Calculated properties

pristine TiN(100), Mo(CO)6 adsorbed on a full inhibitor layer of butyltrihydroxysilane (bound by Si(nBu)(OH)3 → SiC4H11O3* + ½ H2; 5.6 per nm²), supercell area of 1.78 nm² / r2SCAN+rVV10 / shortest oxygen–hydrogen distance, from the molecule to an inhibitor: 2.55 Å / z-position of the precursor Mo relative to the top heavy atom of the undisturbed layer: 4.0 Å / Bader charge of the adsorbate: -0.02 e